Computed values

Within DFT-r2SCAN, orthorhombic Ba2RhPdIn6 [Immm, No. 71] is found to have an interband ε2 (3 eV) of 10 and an interband ε2 (5 eV) of 4.1.

Within DFT-r2SCAN, trigonal La2Pd4GaSn [P-3m1, No. 164] is found to have an interband ε2 (3 eV) of 9.6 and an interband ε2 (5 eV) of 7.8.

Within DFT-r2SCAN, rhombohedral YScSe2 [R3m, No. 160] is found to have an interband ε2 (3 eV) of 2.5 and an interband ε2 (5 eV) of 7.2.

Within DFT-r2SCAN, cubic ScNi4Ga [F-43m, No. 216] is found to have an interband ε2 (0.5 eV) of 131, an interband ε2 (0.75 eV) of 58, an interband ε2 (1 eV) of 48, an interband ε2 (1.25 eV) of 42, an interband ε2 (1.5 eV) of 36 and an interband ε2 (2 eV) of 14.

tetragonal Sc3RuCu2 [P4/mmm, No. 123] was studied in DFT-r2SCAN, where its interband ε2 (3 eV) equals 8.1 and its interband ε2 (5 eV) equals 9.2.

Within DFT-r2SCAN, SrLa3Pt8 [R3m] is found to have an interband ε2 (3 eV) of 17 and an interband ε2 (5 eV) of 8.7.

Within DFT-r2SCAN, BaAuIn2 [Cmcm] is found to have an interband ε2 (3 eV) of 14 and an interband ε2 (5 eV) of 4.0.

Within DFT-r2SCAN, YNi2Al10 [Cmcm] is found to have an interband ε2 (0.5 eV) of 138, an interband ε2 (0.75 eV) of 87, an interband ε2 (1 eV) of 62, an interband ε2 (1.25 eV) of 50, an interband ε2 (1.5 eV) of 41 and an interband ε2 (2 eV) of 29.

rhombohedral Ba2Ni9B6 [R-3c, No. 167] was studied in DFT-r2SCAN, where its interband ε2 (3 eV) equals 9.8 and its interband ε2 (5 eV) equals 6.4.

Within DFT-r2SCAN, CrFe2AlC [P4/mmm] is found to have an interband ε2 (3 eV) of 12 and an interband ε2 (5 eV) of 11.

tetragonal NiRh3Zn4 [P4/mmm, No. 123] was studied in DFT-r2SCAN, where its interband ε2 (3 eV) equals 10 and its interband ε2 (5 eV) equals 6.1.

orthorhombic Ca2SnBi5 [Cmmm, No. 65] was studied in r2SCAN+rVV10, where its interband ε2 (0.5 eV) equals 106, its interband ε2 (0.75 eV) equals 73, its interband ε2 (1 eV) equals 56, its interband ε2 (1.25 eV) equals 35, its interband ε2 (1.5 eV) equals 30 and its interband ε2 (2 eV) equals 14.